DFT-r2SCAN run on CuZrSnS4 [Imma] (remark: metallic, and in good metals electrons carry most of the heat) finished: bulk over shear modulus = 2.22, longitudinal sound speed = 5.08 km/s, transverse sound speed = 2.69 km/s, mean sound speed = 3.01 km/s, Debye temperature = 324 K, minimum lattice thermal conductivity = 0.76 W/(m K)
r2SCAN+rVV10 run on Fr3Cu3Sb2 [R-3m] finished: mean Bader charge (Fr) = 0.71 e, mean Bader charge (Cu) = -0.15 e, mean Bader charge (Sb) = -0.83 e
r2SCAN+rVV10 run on Si3PH9 [P2_1/c] finished: elastic constant (C44) = 6.1 GPa, elastic constant (C55) = 5.0 GPa, elastic constant (C66) = 4.9 GPa, elastic constant (C15) = 0.4 GPa, elastic constant (C25) = -0.8 GPa, elastic constant (C35) = 1.8 GPa
r2SCAN+rVV10 run on La4GeBi2 [I-42d] finished: states at the Fermi level = 0.65 per eV per atom
DFT-r2SCAN run on NaErW2O8 [I-4] finished: volume = 12.4 Å³/atom
DFT-r2SCAN run on La4Ga3 [R-3] finished: mean Bader charge (La) = 1.06 e, mean Bader charge (Ga) = -1.41 e
DFT-r2SCAN run on chalcopyrite Ga0.5Al0.5As finished: field gradient Vzz (Ga) = 0.016 ×10²¹ V/m², field gradient's asymmetry (Ga) = 0.00, quadrupole coupling size (Ga) = 0.065 MHz, highest NQR line (Ga) = 0.033 MHz, field gradient Vzz (Al) = 0.00 ×10²¹ V/m², field gradient Vzz (As) = -4.78 ×10²¹ V/m²
DFT-r2SCAN run on Tl2Cd3F8 [C2/m] finished: mean Bader charge (Tl) = 0.90 e, mean Bader charge (Cd) = 1.48 e, mean Bader charge (F) = -0.78 e
DFT-HSE06 run on SrVSi2O6 [C2/c] finished: computed least direct gap = 3.48 eV
DFT-HSE06 run on GdAgSeS [P2_1] finished: computed band gap = 1.94 eV
DFT-r2SCAN run on NiPt6Sn [P4/mmm] finished: resistivity times mean free path along worst axis = 15.0 ×10⁻¹⁶ Ω m²
r2SCAN+rVV10 run on C12H16O3S [P2_1] finished: volume = 8.7 Å³/atom
r2SCAN+rVV10 shifted to the HSE06 gap run on Cs2SCl4 [I4/mmm] finished: onset of direct absorption at 1 per μm = 4.55 eV, computed onset above band gap = 1.00 eV, onset of direct absorption at 10 per μm = 4.58 eV, direct absorption at 589 nm = 0.00 per μm, efficiency of an ideal solar cell 0.5 μm thick by direct absorption = 0.2 %
r2SCAN + spin-orbit coupling run on Ni15Zn4Sn [P4/mmm] finished: magnetic anisotropy constant = 0.20 MJ/m³, magnetic anisotropy energy = 0.020 meV per magnetic atom, magnetic anisotropy field = 1.6 T, magnetic hardness parameter = 1.55, bound on the energy product = 21 kJ/m³, spin magnetisation = 0.32 T
DFT-r2SCAN run on Ca4Au3Ge [Pmm2] finished: plasma frequency = 3.54 eV, rms Fermi velocity = 5.01 ×10⁵ m/s, resistivity times mean free path = 21.4 ×10⁻¹⁶ Ω m², lowest plasma frequency = 2.43 eV, highest plasma frequency = 4.53 eV, resistivity times mean free path along best axis = 13.2 ×10⁻¹⁶ Ω m²
r2SCAN+rVV10 shifted to the HSE06 gap run on RbMnAlTe3 [Cmcm] finished: refractive index at 589 nm (along a) = 2.77, refractive index at 589 nm (along b) = 2.58, refractive index at 589 nm (along c) = 2.88